Calculated properties

With HSE, we obtain for Fe2PtPd [P4/mmm] (+2.4% equibiaxial strain in (001)) a DOS within ~0.2 eV of EF of 0.355 states/eV per atom, an electron spin polarization in an energy window around EF of -55.03 %, a largest local spin magnetic moment μ_spin of 3.553 Bohr magnetons, an E(ε) − E(0) of 3.485 meV atom⁻¹ and a mean in-plane stress σ∥ (positive = tensile) of 2.322 GPa.

With r²SCAN, we obtain for HfNiCuIn [F-43m] a DOS within ~0.2 eV of EF of 0.395 states/eV per atom and a ⟨vF⟩ of 4.598 10⁵ m/s.

With HSE, we obtain for LuCoC2 [Amm2] a DOS within ~0.2 eV of EF of 0.172 states/eV per atom.

With r²SCAN, we obtain for NiAuIn4 [P4/mmm] a DOS within ~0.2 eV of EF of 0.362 states/eV per atom, a ħω_p (directional average) of 7.119 eV, a ħω_p,ab of 7.328 eV, a free-carrier plasma energy in the c direction of 6.680 eV, an orientation-averaged ρλ product of 10.85 10⁻¹⁶ Ω m² and a basal-plane ρλ of 10.32 10⁻¹⁶ Ω m².

With PBEsol+SOC, we obtain for L12 MnPt3 (+1.6% equibiaxial strain in (110)) a DOS within ~0.2 eV of EF of 0.871 states/eV per atom, a largest local spin magnetic moment μ_spin of 3.735 Bohr magnetons and a highest atom-resolved orbital moment mL in absolute value of 0.016 Bohr magnetons. As measured, unstrained MnPt3 (Cu3Au type, Pm-3m) has an ordered moment of 3.6 μB (for Mn, 77 K, atomically ordered).

With r²SCAN, we obtain for CuAl3 [P-3m1] a DOS within ~0.2 eV of EF of 0.294 states/eV per atom, a ⟨vF⟩ of 11.15 10⁵ m/s, a ħω_p (directional average) of 9.192 eV, a ħω_p,ab of 8.872 eV, a free-carrier plasma energy in the c direction of 9.800 eV and an orientation-averaged ρλ product of 7.569 10⁻¹⁶ Ω m².

With optB88-vdW, we obtain for YCu5Sb [P4/mmm] (at the lattice parameters of YPd5Sb) a DOS within ~0.2 eV of EF of 0.513 states/eV per atom.

With BEEF-vdW, we obtain for Ta5Pt [Cmmm] a DOS within ~0.2 eV of EF of 0.801 states/eV per atom.

With vdW-DF3-opt2, we obtain for Ti2In [P63/mmc] a DOS within ~0.2 eV of EF of 1.347 states/eV per atom.

With r²SCAN, we obtain for HgCu4 [I4/m] a DOS within ~0.2 eV of EF of 0.273 states/eV per atom.

Calculations on MoPtCu [P-6m2] with HSE yield a DOS within ~0.2 eV of EF of 0.308 states/eV per atom, a ⟨vF⟩ of 5.862 10⁵ m/s, a VRH shear modulus G of 106.1 GPa, a Young's modulus (Voigt–Reuss–Hill average) of 279.6 GPa, an elastic tensor component C11 of 432.5 GPa and an elastic tensor component C12 of 207.2 GPa.

With r²SCAN, we obtain for delta-Al3Ni2 a DOS within ~0.2 eV of EF of 0.234 states/eV per atom.

Calculations on ScAu4 [I4/m] (+2.4% uniaxial strain along [110], other dimensions held) with r²SCAN yield a DOS within ~0.2 eV of EF of 0.284 states/eV per atom, an E(ε) − E(0) of 5.711 meV atom⁻¹ and a uniaxial stress (tension positive) of 4.168 GPa.

Calculations on Ti2S3Te [P3m1] with rVV10 yield a DOS within ~0.2 eV of EF of 0.449 states/eV per atom, a VRH shear modulus G of 16.49 GPa, a Young's modulus (Voigt–Reuss–Hill average) of 43.14 GPa, an elastic tensor component C11 of 106.9 GPa, an elastic tensor component C12 of 28.03 GPa and an elastic tensor component C13 of 14.39 GPa.

Calculations on ScTiRuFe [F-43m] with DFT-LDA yield a DOS within ~0.2 eV of EF of 0.982 states/eV per atom, a ⟨vF⟩ of 3.441 10⁵ m/s and a largest local spin magnetic moment μ_spin of 0.001 Bohr magnetons.

Calculations on HfTiTe4 [P2/m] (at p = 4.5 GPa) with DFT-LDA yield a DOS within ~0.2 eV of EF of 0.389 states/eV per atom.

Calculations on hexagonal vanadium disilicide (ε_biax = +2% in the (11-20) plane, all other strains zero) with GGA-PBEsol yield a DOS within ~0.2 eV of EF of 0.616 states/eV per atom, an E(ε) − E(0) of 15.04 meV atom⁻¹ and a mean in-plane stress σ∥ (positive = tensile) of 9.130 GPa.

With TPSS, we obtain for AgPtCu4 [F-43m] a DOS within ~0.2 eV of EF of 0.401 states/eV per atom.

Calculations on YScPd2 [Fm-3m] (at the lattice parameters of YScCu2) with SCAN yield a DOS within ~0.2 eV of EF of 0.557 states/eV per atom and a ⟨vF⟩ of 7.126 10⁵ m/s.

With LDA (VWN), we obtain for L12 ZrRh3 [Pm-3m] (+2.4% biaxial strain in the (111) plane) a DOS within ~0.2 eV of EF of 0.970 states/eV per atom and a ⟨vF⟩ of 4.053 10⁵ m/s.

Calculations on ZrAl2Ga [P4/mmm] (at the lattice parameters of ZrZn2Ga) with BEEF-vdW yield a DOS within ~0.2 eV of EF of 0.443 states/eV per atom and a ⟨vF⟩ of 7.193 10⁵ m/s.

With r²SCAN+rVV10, we obtain for Ca2RhNiZn [Imm2] (at p = 9 GPa) a DOS within ~0.2 eV of EF of 0.379 states/eV per atom.

With MS2, we obtain for PtCu5 [P-62m] a DOS within ~0.2 eV of EF of 0.365 states/eV per atom.

Calculations on SnGe5 [P3m1] (at p = 1.5 GPa) with r²SCAN yield a DOS within ~0.2 eV of EF of 0.028 states/eV per atom.

With r²SCAN, we obtain for YPdCd4 [F-43m] (at the lattice parameters of YPdAu4) a DOS within ~0.2 eV of EF of 0.628 states/eV per atom, a ħω_p (directional average) of 3.611 eV and an orientation-averaged ρλ product of 15.36 10⁻¹⁶ Ω m².

With HSE, we obtain for FePt2Cd [P4/mmm] a DOS within ~0.2 eV of EF of 0.260 states/eV per atom, an electron spin polarization in an energy window around EF of -35.26 % and a largest local spin magnetic moment μ_spin of 3.701 Bohr magnetons.

Calculations on SnGeSi [C2/m] (-2.4% equibiaxial strain in (100)) with GGA-PBEsol yield a DOS within ~0.2 eV of EF of 0.059 states/eV per atom, an E(ε) − E(0) of 12.71 meV atom⁻¹ and a mean in-plane stress σ∥ (positive = tensile) of -3.360 GPa.

Calculations on Heusler Co2MnGa [Fm-3m] (-1% equibiaxial strain in (111)) with WC yield a DOS within ~0.2 eV of EF of 0.558 states/eV per atom, a ⟨vF⟩ of 1.906 10⁵ m/s, an electron spin polarization in an energy window around EF of 76.04 % and a largest local spin magnetic moment μ_spin of 2.597 Bohr magnetons. As measured, unstrained Co2MnGa (L21, Fm-3m) has an ordered moment of 3 μB (for Mn).

With r²SCAN, we obtain for CuCdAs [P63mc] (at the lattice parameters of CuZnAs) a DOS within ~0.2 eV of EF of 0.055 states/eV per atom.

With DFT-LDA, we obtain for HfZrCN [P4/mmm] a DOS within ~0.2 eV of EF of 0.233 states/eV per atom, a ⟨vF⟩ of 8.555 10⁵ m/s, a VRH shear modulus G of 201.5 GPa, a Young's modulus (Voigt–Reuss–Hill average) of 486.6 GPa, an elastic tensor component C11 of 534.5 GPa and an elastic tensor component C12 of 183.5 GPa.

With GGA-PBEsol, we obtain for Ni5Pb [R32] (at the lattice parameters of Pd5Pb) a DOS within ~0.2 eV of EF of 1.833 states/eV per atom, an electron spin polarization in an energy window around EF of -63.28 % and a largest local spin magnetic moment μ_spin of 0.528 Bohr magnetons.

Calculations on CsCo2P2 [I4/mmm] with DFT-LDA yield a DOS within ~0.2 eV of EF of 0.526 states/eV per atom.